First-principles data

formula; symmetry; case; method; remark; ²⁷Al nuclear quadrupole coupling constant (NQCC) [MHz]; spin density integrated over the atom's Voronoi cell [electrons]
wurtzite aluminum nitride; #186; Ca_{Al}–Mg_{Al} complex, charge +1, spin 3/2, about Cs symmetry, nucleus: Al with 4 N at 1.86 to 1.90 Å, 5.24 Å from the atom with the most spin, mean of 2 alike; DD-PBE0 on HSE06 geometries; "a state with opposed spins is lower; the ground state is unsure"; 6.30; -0.004